Computed values

[transition-state theory on rev-vdW-DF2//r2SCAN+rVV10] a-HfO2 with an OH site density of 6.7 sites/nm², reaction O-H* + Hf(NMe2)4 → O-Hf(NMe2)3* + HNMe2 (Hf(NMe2)4 = tetrakis(dimethylamido)hafnium) at a full inhibitor layer of (diethylamino)trimethylsilane (bound by SiMe3(NEt2) + H* → SiC3H9* + C4H11N; 2.5 per nm²), less one molecule per cell,, 1.19 nm² cell, gas at 10 Pa (remark: not checked against measurements; from a constrained structure, not a true saddle; one patch of a glass that a learned potential made; the top may be a constrained point on the way into the layer; with estimated vibrations): log10 k_fwd (k_fwd in s⁻¹, adsorbed reactant) at 250 °C = 7.2, log10 of the reverse rate constant in s⁻¹ at 250 °C = 12.7
[rev-vdW-DF2//r2SCAN+rVV10] pristine W(110), tricarbonyl(cycloheptatriene)molybdenum adsorbed on a full inhibitor layer of ethanol (bound by EtOH → C2H5O* + ½ H2; 6.7 per nm²), 1.48 nm² cell (remark: not checked against measurements): adsorption energy for molecular (undissociated) adsorption, negative if favourable = -0.52 eV
[r2SCAN+rVV10] amorphous SiO2 with 4.1 OH per nm², reaction RuCpEt(CO)2 → Ru(C5H5)Et(CO)* + CO (RuCpEt(CO)2 = dicarbonyl(cyclopentadienyl)(ethyl)ruthenium) at a full inhibitor layer of acetic acid (bound by AcOH + OH* → C2H3O2* + H2O; 3.4 per nm²), 1.45 nm² cell (remark: an unconfirmed saddle; one patch of a glass that a learned potential made; the slab has a lower form): Bader net atomic charge of the reacting O at the saddle point = -1.67 e, Bader net atomic charge of the reacting Ru at the saddle point = 0.79 e, Bader net atomic charge of the reacting C at the saddle point = 1.20 e
[r2SCAN+rVV10] bare TiN(100), reaction [C6H5N]H* + Si2Cl6 → [C6H5N]Si(SiCl3)Cl2* + HCl at a full inhibitor layer of aniline (bound by aniline → C6H6N* + ½ H2; 4.5 per nm²), less one molecule per cell,, 1.78 nm² cell (remark: not checked against measurements; from a constrained structure, not a true saddle): TS energy relative to separated reactants = 0.91 eV, transition-state energy relative to the adsorbed state = 1.46 eV